Calculated properties

OH-terminated amorphous SiO2 (4.1 OH nm⁻²), reaction O-H* + Hf(NMe2)4 → O-Hf(NMe2)3* + HNMe2 (Hf(NMe2)4 = tetrakis(dimethylamido)hafnium) at a full inhibitor layer of pivalic acid (bound by tBuCOOH + OH* → C5H9O2* + H2O; 2.8 per nm²), less one molecule per cell,, 1.45 nm² supercell, gas pressure 10 Pa by transition-state theory on r²SCAN+rVV10 (remark: not checked against measurements; from a constrained structure, not a true saddle; one patch of a glass that a learned potential made; the slab has a lower form; the true top may be higher; with estimated vibrations) → log10 of the net rate per site in s⁻¹, ignoring competing reactions (150 °C) 1.0, log10 of the net rate per site in s⁻¹, ignoring competing reactions (250 °C) -0.2, log10 of the net rate per site in s⁻¹, ignoring competing reactions (350 °C) -1.0
amorphous Si3N4 with 4.3 NH2 and 4.3 NH per nm², reaction [C2H3O2]* + Mo(PhEt)2 → [C2H3O2]Mo(PhEt)* + PhEt (Mo(PhEt)2 = bis(ethylbenzene)molybdenum) at a full inhibitor layer of acetic acid (bound by AcOH + NH2* → C2H3O2* + NH3; 4.3 per nm²), 1.16 nm² cell, gas at 10 Pa by transition-state theory on optB88-vdW//r²SCAN+rVV10 (remark: not checked against measurements; crowded by its periodic images; from a constrained structure, not a true saddle; its edge-sharing tetrahedra may be unusually reactive; one patch of a glass that a learned potential made; the slab has a lower form; the top may be a constrained point on the way into the layer; with estimated vibrations) → log10 of the net rate per site in s⁻¹, ignoring competing reactions (150 °C) -17.8, log10 of the net rate per site in s⁻¹, ignoring competing reactions (250 °C) -15.0, log10 of the net rate per site in s⁻¹, ignoring competing reactions (350 °C) -13.0
OH-terminated amorphous Al2O3 (7.2 OH nm⁻²), reaction [C2F3O2]* + Mo(CO)6 → [C2F3O2]Mo(CO)5* + CO at a full inhibitor layer of CF3COOH (bound by CF3COOH + OH* → C2O2F3* + H2O; 3.6 per nm²), less one molecule per cell,, 1.11 nm² supercell, gas pressure 10 Pa by transition-state theory on r²SCAN+rVV10 (remark: not checked against measurements; one patch of a glass that a learned potential made; the slab has a lower form; with estimated vibrations) → log10 of the net rate per site in s⁻¹, ignoring competing reactions (150 °C) -6.8, log10 of the net rate per site in s⁻¹, ignoring competing reactions (250 °C) -5.4, log10 of the net rate per site in s⁻¹, ignoring competing reactions (350 °C) -4.5
bare (100) face of TiN, reaction MoO2Cl2 → MoO2Cl* + Cl* at a full inhibitor layer of 1,2,4-triazole (bound by triazole → C2H2N3* + ½ H2; 5.6 per nm²), 1.78 nm² supercell, gas pressure 10 Pa by transition-state theory on r²SCAN+rVV10 (remark: not checked against measurements; the product can fall back, so it assumes a further step that takes 1 s; with estimated vibrations) → log10 of the net rate per site in s⁻¹, ignoring competing reactions (250 °C) -11.6, log10 of the net rate per site in s⁻¹, ignoring competing reactions (400 °C) -11.6, log10 of the net rate per site in s⁻¹, ignoring competing reactions (550 °C) -12.0
Ru(0001) with 1 ML of H in fcc hollow sites, reaction BuSH → SH* + C4H9* (BuSH = butanethiol), 1.01 nm² supercell, gas pressure 10 Pa by transition-state theory on r²SCAN+rVV10 (remark: this method missed its lab check on sticking probabilities; the product can fall back, so it assumes a further step that takes 1 s; with estimated vibrations) → log10 of the net rate per site in s⁻¹, ignoring competing reactions (150 °C) -13.9, log10 of the net rate per site in s⁻¹, ignoring competing reactions (250 °C) -13.9, log10 of the net rate per site in s⁻¹, ignoring competing reactions (350 °C) -13.8, log10 of the net rate per site in s⁻¹, ignoring competing reactions (450 °C) -13.8
bare tungsten(110), reaction Hf(NEtMe)4 → C12H31HfN4* + H* (by C-H scission; Hf(NEtMe)4 = tetrakis(ethylmethylamido)hafnium) at a full inhibitor layer of 3-hexyne (bound by hexyne → C6H9* + ½ H2; 3.4 per nm²), 1.48 nm² supercell, gas pressure 10 Pa by transition-state theory on optB88-vdW//r²SCAN+rVV10 (remark: not checked against measurements; assumes that the H is carried off; with estimated vibrations) → log10 of the net rate per site in s⁻¹, ignoring competing reactions (150 °C) -19.5, log10 of the net rate per site in s⁻¹, ignoring competing reactions (250 °C) -17.2, log10 of the net rate per site in s⁻¹, ignoring competing reactions (350 °C) -15.6
OH-terminated amorphous HfO2 (6.7 OH nm⁻²), reaction [C6H5S]* + HfCp(NMe2)3 → NMe2* + [C6H5S]Hf(C5H5)(NMe2)2 (HfCp(NMe2)3 = (cyclopentadienyl)tris(dimethylamido)hafnium) at a full inhibitor layer of benzenethiol (bound by PhSH + OH* → C6H5S* + H2O; 4.2 per nm²), less one molecule per cell,, 1.19 nm² supercell, gas pressure 10 Pa by transition-state theory on ωB97M-V//r²SCAN+rVV10 (remark: not checked against measurements; from a constrained structure, not a true saddle; one patch of a glass that a learned potential made; with estimated vibrations) → log10 of the net rate per site in s⁻¹, ignoring competing reactions (150 °C) -13.1, log10 of the net rate per site in s⁻¹, ignoring competing reactions (250 °C) -12.0, log10 of the net rate per site in s⁻¹, ignoring competing reactions (350 °C) -11.2
bare Mo(110), reaction Mo(C6H6)2 → C12H11Mo* + H* (by C-H scission) at a full inhibitor layer of (dimethylamino)trimethylsilane (bound by SiMe3(NMe2) → SiC5H14N* + ½ H2; 2.0 per nm²), 1.54 nm² cell, gas at 10 Pa by transition-state theory on optB88-vdW//r²SCAN+rVV10 (remark: not checked against measurements; a structure isn't fully relaxed; an unconfirmed saddle; assumes that the H is carried off; the inhibitors move aside, over an unknown barrier; with estimated vibrations) → log10 of the net rate per site in s⁻¹, ignoring competing reactions (150 °C) -4.3, log10 of the net rate per site in s⁻¹, ignoring competing reactions (250 °C) -3.6, log10 of the net rate per site in s⁻¹, ignoring competing reactions (350 °C) -3.1
bare Cu(111), reaction [I]* + Ru(EtCp)2 → EtCp* + [I]Ru(EtCp) (Ru(EtCp)2 = bis(ethylcyclopentadienyl)ruthenium) at a full inhibitor layer of iodoethane (bound by EtI → C2H5* + I*; 2.7 per nm²), 1.48 nm² cell, gas at 10 Pa by transition-state theory on r²SCAN+rVV10 (remark: not checked against measurements; no saddle was found; the products lie above the transition state; with estimated vibrations) → log10 of the net rate per site in s⁻¹, ignoring competing reactions (150 °C) -35.7, log10 of the net rate per site in s⁻¹, ignoring competing reactions (250 °C) -28.3, log10 of the net rate per site in s⁻¹, ignoring competing reactions (350 °C) -23.3